## CaBeZn2S4 in No. 156
PBEsol results
remark: without LO-TO splitting
highest-frequency Γ mode without LO–TO splitting: 585 1/cm

## Te2As2S in No. 166
PET-OMat-S+D3(BJ) (machine-learned potential) results
remark: without LO-TO splitting
highest-frequency Γ mode without LO–TO splitting: 249 1/cm

## Rb2Li2CaZnSe4 in No. 21
PBEsol results
remark: without LO-TO splitting
highest-frequency Γ mode without LO–TO splitting: 400 1/cm

## AlB2-type VB2 in P6/mmm, +3% uniaxial strain along [0001], other dimensions held
N12 results
remark: without LO-TO splitting
highest-frequency Γ mode without LO–TO splitting: 921 1/cm

## AlNb2GaSb2 in No. 115
r²SCAN results
remark: without LO-TO splitting
highest-frequency Γ mode without LO–TO splitting: 294 1/cm

## InGeTe2 in No. 166, (0001)-plane biaxial strain: +1.5%
PBEsol results
remark: without LO-TO splitting
highest-frequency Γ mode without LO–TO splitting: 143 1/cm

## CrB-type yttrium monosilicide, [100] axis strained uniaxially by -0.8%
HSE06 results
remark: without LO-TO splitting
highest-frequency Γ mode without LO–TO splitting: 348 1/cm

## Mn2Fe2HfZrSi4 in C222, +5.4% shear strain between [010] and [001]
SevenNet-0 (machine-learned potential) results
remark: doubtful: it relaxed to a cell whose proportions differ from the given one's by over 8%; without LO-TO splitting
highest-frequency Γ mode without LO–TO splitting: 500 1/cm

## ordered ZnS0.4Se0.6 in No. 166
SevenNet-0 (machine-learned potential) results
remark: without LO-TO splitting
highest-frequency Γ mode without LO–TO splitting: 249 1/cm

## AlB2-type HfB2 in P6/mmm, +1% uniaxial strain along [1-100]
HSE06 results
remark: without LO-TO splitting
highest-frequency Γ mode without LO–TO splitting: 828 1/cm

## ZrTi2O6 in Cm, at 2.5 GPa
r²SCAN results
remark: without LO-TO splitting
highest-frequency Γ mode without LO–TO splitting: 817 1/cm

## KNaBaSn in No. 216
PBEsol results
remark: without LO-TO splitting
highest-frequency Γ mode without LO–TO splitting: 136 1/cm

## HfZr2 in P6/mmm, -1.5% biaxial strain in the (0001) plane, other dimensions held
r²SCAN results
remark: without LO-TO splitting
highest-frequency Γ mode without LO–TO splitting: 170 1/cm

## InGaTe3 in No. 36
HSE06+D3(BJ) results
remark: without LO-TO splitting
highest-frequency Γ mode without LO–TO splitting: 243 1/cm

## PbSi4C in No. 44, [010] axis strained uniaxially by -3.6%
PBEsol results
remark: without LO-TO splitting
highest-frequency Γ mode without LO–TO splitting: 638 1/cm

## CdZn4S4Se in No. 119
LDA results
remark: without LO-TO splitting
highest-frequency Γ mode without LO–TO splitting: 334 1/cm

## AlGaAsSb in No. 160
r²SCAN results
remark: without LO-TO splitting
highest-frequency Γ mode without LO–TO splitting: 361 1/cm

## Ga7N2P5 in No. 160
PBEsol results
remark: without LO-TO splitting
highest-frequency Γ mode without LO–TO splitting: 609 1/cm

## W2Nb5 in No. 166
PBEsol results
remark: without LO-TO splitting
highest-frequency Γ mode without LO–TO splitting: 243 1/cm

## YNi4Sn in No. 65, lattice fixed to that of YNi4Ge
HSE06 results
remark: without LO-TO splitting
highest-frequency Γ mode without LO–TO splitting: 380 1/cm

## CsInS2 in C2/c
r²SCAN results
remark: without LO-TO splitting
highest-frequency Γ mode without LO–TO splitting: 343 1/cm

## LuTiSbO6 in No. 149, lattice fixed to that of LuHfSbO6
r2SCAN+D3(BJ) results
remark: without LO-TO splitting
highest-frequency Γ mode without LO–TO splitting: 651 1/cm

## ordered In0.5Ga0.5Te in No. 156, +2.4% equibiaxial strain in (0001), other strain components zero
PET-OMat-S+D3(BJ) (machine-learned potential) results
remark: without LO-TO splitting
highest-frequency Γ mode without LO–TO splitting: 230 1/cm

## GaAl6P6As in No. 160
r²SCAN results
remark: without LO-TO splitting
highest-frequency Γ mode without LO–TO splitting: 487 1/cm